Relaxed structures from a DFT study of CH2CHCCH adsorbed on Al-terminated NiAl(100)

They can include metastable forms and reference structures, such as a clean host or a free molecule. Learned potentials proposed many of the starting structures, and made any amorphous part.

A slab (Al48C4H4Ni36), relaxed in rev-vdW-DF2 with the first 48 atoms held:
92
Lattice="10.3862 0 0 -3.9947 9.5872 0 0 0 25" pbc="T T F"
Al 1.997 0.4 6
Al 5.992 1.198 6
Al -0.399 1.997 6
Al 3.595 2.796 6
Al 7.59 3.595 6
Al 1.198 4.394 6
Al 5.193 5.193 6
Al -1.198 5.992 6
Al 2.796 6.791 6
Al 6.791 7.59 6
Al 0.399 8.389 6
Al 4.394 9.188 6
Ni 0 0 7.44
Ni 3.995 0.799 7.44
Ni 7.989 1.598 7.44
Ni 1.598 2.397 7.44
Ni 5.593 3.196 7.44
Ni -0.799 3.995 7.44
Ni 3.196 4.794 7.44
Ni 7.19 5.593 7.44
Ni 0.799 6.392 7.44
Ni 4.794 7.19 7.44
Ni -1.598 7.989 7.44
Ni 2.397 8.788 7.44
Al 1.997 0.4 8.881
Al 5.992 1.198 8.881
Al -0.399 1.997 8.881
Al 3.595 2.796 8.881
Al 7.59 3.595 8.881
Al 1.198 4.394 8.881
Al 5.193 5.193 8.881
Al -1.198 5.992 8.881
Al 2.796 6.791 8.881
Al 6.791 7.59 8.881
Al 0.399 8.389 8.881
Al 4.394 9.188 8.881
Ni 0 0 10.321
Ni 3.995 0.799 10.321
Ni 7.989 1.598 10.321
Ni 1.598 2.397 10.321
Ni 5.593 3.196 10.321
Ni -0.799 3.995 10.321
Ni 3.196 4.794 10.321
Ni 7.19 5.593 10.321
Ni 0.799 6.392 10.321
Ni 4.794 7.19 10.321
Ni -1.598 7.989 10.321
Ni 2.397 8.788 10.321
Al -1.182 5.979 11.746
Al 6.788 7.62 11.721
Al 2.003 0.38 11.765
Al 6.009 1.22 11.816
Al -0.403 1.996 11.79
Al 3.633 2.796 11.772
Al 7.597 3.541 11.789
Al 1.209 4.384 11.777
Al 5.155 5.186 11.754
Al 2.749 6.795 11.767
Al 0.424 8.381 11.79
Al 4.37 9.246 11.795
Ni 7.177 5.595 12.991
Ni 4.75 7.241 13.113
Ni 3.993 0.774 13.224
Ni 1.678 2.371 13.187
Ni -0.826 3.985 13.219
Ni 10.35 0.015 13.252
Ni 5.657 3.299 13.339
Ni 3.191 4.772 13.308
Ni 0.713 6.317 13.29
Ni -1.579 7.913 13.263
Ni 2.445 8.865 13.356
Ni 8.025 1.607 13.503
Al 2.736 6.781 14.523
Al 6.784 7.573 14.476
Al 1.993 0.361 14.588
Al -0.296 2.027 14.648
Al 3.635 2.776 14.616
Al 1.174 4.332 14.625
Al 5.191 5.321 14.632
Al 0.401 8.373 14.618
Al 5.948 1.25 14.667
Al -1.286 5.94 14.706
Al 7.614 3.691 14.778
Al 4.473 9.085 14.818
C 6.452 6.077 16.041
C 7.718 5.258 16.107
C 6.296 7.342 16.637
C 5.05 8.202 16.654
H 4.17 7.614 16.971
H 8.13 5.151 17.126
H 7.141 7.72 17.238
H 5.186 9.02 17.378

A slab (Al48C4H4Ni36), relaxed in rev-vdW-DF2 with the first 48 atoms held:
92
Lattice="10.3862 0 0 -3.9947 9.5872 0 0 0 25" pbc="T T F"
Al 1.997 0.4 6
Al 5.992 1.198 6
Al -0.399 1.997 6
Al 3.595 2.796 6
Al 7.59 3.595 6
Al 1.198 4.394 6
Al 5.193 5.193 6
Al -1.198 5.992 6
Al 2.796 6.791 6
Al 6.791 7.59 6
Al 0.399 8.389 6
Al 4.394 9.188 6
Ni 0 0 7.44
Ni 3.995 0.799 7.44
Ni 7.989 1.598 7.44
Ni 1.598 2.397 7.44
Ni 5.593 3.196 7.44
Ni -0.799 3.995 7.44
Ni 3.196 4.794 7.44
Ni 7.19 5.593 7.44
Ni 0.799 6.392 7.44
Ni 4.794 7.19 7.44
Ni -1.598 7.989 7.44
Ni 2.397 8.788 7.44
Al 1.997 0.4 8.881
Al 5.992 1.198 8.881
Al -0.399 1.997 8.881
Al 3.595 2.796 8.881
Al 7.59 3.595 8.881
Al 1.198 4.394 8.881
Al 5.193 5.193 8.881
Al -1.198 5.992 8.881
Al 2.796 6.791 8.881
Al 6.791 7.59 8.881
Al 0.399 8.389 8.881
Al 4.394 9.188 8.881
Ni 0 0 10.321
Ni 3.995 0.799 10.321
Ni 7.989 1.598 10.321
Ni 1.598 2.397 10.321
Ni 5.593 3.196 10.321
Ni -0.799 3.995 10.321
Ni 3.196 4.794 10.321
Ni 7.19 5.593 10.321
Ni 0.799 6.392 10.321
Ni 4.794 7.19 10.321
Ni -1.598 7.989 10.321
Ni 2.397 8.788 10.321
Al 2.034 0.384 11.738
Al 6.827 7.575 11.739
Al 4.368 9.223 11.719
Al 6.013 1.235 11.789
Al -0.402 2.03 11.757
Al 3.591 2.812 11.778
Al 7.602 3.625 11.833
Al 1.177 4.378 11.814
Al 5.209 5.17 11.758
Al -1.188 5.934 11.826
Al 2.745 6.779 11.758
Al 0.377 8.366 11.796
Ni 4.774 7.205 12.974
Ni 0.007 0.019 13.065
Ni 4.037 0.858 13.195
Ni 3.217 4.836 13.195
Ni 2.383 8.744 13.23
Ni 8.059 1.64 13.287
Ni 1.565 2.317 13.275
Ni -1.601 7.862 13.33
Ni 5.554 3.307 13.373
Ni 7.075 5.687 13.376
Ni 0.814 6.344 13.382
Ni -0.69 3.787 13.495
Al 2.077 0.334 14.498
Al 4.34 9.173 14.472
Al 6.01 1.214 14.599
Al 3.557 2.819 14.631
Al 7.573 3.614 14.647
Al -1.217 5.874 14.638
Al 6.684 7.758 14.602
Al 0.419 8.423 14.621
Al 1.311 4.336 14.677
Al 5.103 5.365 14.739
Al 2.841 6.788 14.733
Al -0.34 1.713 14.84
C 4.994 8.097 16.025
C 4.387 6.738 16.133
C 10.089 0.704 16.706
C 5.934 8.783 16.794
H 9.232 1.16 17.242
H 4.276 6.352 17.161
H 0.605 1.025 17.255
H 6.437 8.284 17.642
